First-principles data

[PET-OMAD-S (machine-learned potential)] AlSb (Cmcm) (remark: doubtful: it relaxed to a cell whose proportions differ from the given one's by over 8%): energy relative to the zinc blende structure = 125.8 meV/atom